Calculations on the (110) facet of Ti2NbSn [Ama2] (film 6.4 angstroms in thickness) with DFT-r2SCAN yield a DOS within ~0.2 eV of EF of 1.109 states/eV per atom.

With MACE-MPA-0 (machine-learned potential), we obtain for Y6Rh5Ga [Immm] (remark: without LO-TO splitting) a top zone-centre optical mode of 174 cm-1.